DFT results

Ra2MnSiO6 in Pmc21; r2SCAN+U; crystal density: 6.51 g/cm3; formation energy with respect to competing phases: 54 meV/atom
IrSeCl in P63mc; r2SCAN+rVV10; crystal density: 8.07 g/cm3; atomisation energy per atom: 4.39 eV atom⁻¹
monoclinic sodium antimony disulfide in C2/c; rev-vdW-DF2; crystal density: 3.65 g/cm3; formation energy with respect to competing phases: -59 meV/atom; vs experiment: NaSbS2 (β, NaCl type, high-temperature modification, Fm-3m): density 3.54 g/cm³ (directly measured, not X-ray density)
Ta2VOs3 in P63/mmc; r²SCAN; crystal density: 17.57 g/cm3; formation energy with respect to competing phases: 112 meV/atom; atomisation energy per atom: 7.75 eV atom⁻¹; DOS at E_F: 1.09 per eV per atom